DFT results

When an O atom (neighbours In at 2.06 Å (which has 4 O), Zn at 2.16 Å (5 O), In at 2.21 Å (6 O), In at 2.24 Å (6 O)) in amorphous InGaZnO₄ (quenched structure 8, no defects, broadening of 1 eV, energy axis shifted so the ZnO peak matches experiment) is calculated with LAK with a full core hole on r2SCAN geometries (remark: not checked against measurements; a learned potential made the glass), the peak cross-section of the O K-edge absorption (1st of 2 peaks) is 0.88 Mb and the peak cross-section of the O K-edge absorption (2nd of 2 peaks) is 0.79 Mb.